r2SCAN+rVV10 with HSE06 band edges predicts that a P-on-Al antisite in Sr3AlP3 [Cmce] (remark: further charges may be stable) has a zero-phonon line for electron capture in charge state +1 of 0.91 eV, a relaxation energy for electron capture in charge state +1 of 0.62 eV, a mean phonon energy ħω for electron capture at q = +1 of 21 meV, a Huang–Rhys factor (lower bound) for electron capture in the +1 charge state of 29.8 and a classical ΔEb for nonradiative electron capture at charge +1 of 0.03 eV. r2SCAN predicts that the (11-20) facet of vanadium monoselenide (VSe) [P63/mmc] (top layer Se, then V) has a change in distance of the outermost Se atoms from the slab midplane on relaxation of 0.11 Å. r2SCAN predicts that the (100) surface of Sc3ZrO [Cm] (ending in half a plane of O over Zr) has a work function of 3.84 eV. r2SCAN predicts that the (001) facet of La2IrGa10 [I4/mmm] (top layer half a layer of Ga, then Ga) has a γ_surf of 1.20 J m-2. DD-RSH-CAM predicts that Br at the Se position in BaAsSe3 [P21/c] (Wyck. 4e, frac. coords [0.13, 0.19, 0.95]) (remark: further charges may be stable) has a (−/+) level relative to the valence band maximum of 1.51 eV and a (−/+) level's depth below the conduction band minimum of 1.35 eV. r2SCAN predicts that a small electron polaron in AgBi2InS5 [Cmc21] (remark: no self-trapped carrier was found) has a trapping energy E_trap of 0.00 eV. HSE06 gives the (010) facet of Pr(HPO3)(H2PO2)·2H2O [P212121] (top layer HO, then H, from the bulk band edges) (remark: 4f levels left out) a CBM depth below vacuum of 0.96 eV. r2SCAN+rVV10 with HSE06 band edges predicts that a Si monovacancy in stannite Cu2ZnSiTe4 (under the most favorable growth conditions for the defect) has a formation energy E_f of the defect with charge +2 for a Fermi level at the top of the valence band of 2.38 eV, a formation energy E_f of the defect with charge -1 for a Fermi level at the top of the valence band of 3.19 eV, a formation energy E_f of the defect with charge -2 for a Fermi level at the top of the valence band of 3.58 eV and a formation energy E_f of the defect with charge -4 for a Fermi level at the top of the valence band of 5.22 eV. r2SCAN gives the (112) facet of BaLa2MnS5 [I4/mcm] (top layer half a layer of Mn2S2, then S) a calculated surface electronic gap of 1.59 eV. r2SCAN predicts that Sc at the Si position in 4H-silicon carbide has a (−/0) level relative to the valence band maximum of 0.23 eV. Experimentally, SiC (6H, P63mc) has a defect level above the valence band of 0.24 eV (for Sc, acceptor). r2SCAN gives the (010) facet of scandium vanadate (ScVO4) [Cmcm] (top layer half a layer of Sc, then 2 O) a calculated surface electronic gap of 3.12 eV. r2SCAN with HSE06 band edges predicts that Be at the B position in CaSi(BO3)2 [R-3] (under the most favorable growth conditions for the defect) (remark: further charges may be stable) has a defect formation enthalpy with the Fermi energy at midgap of 0.36 eV.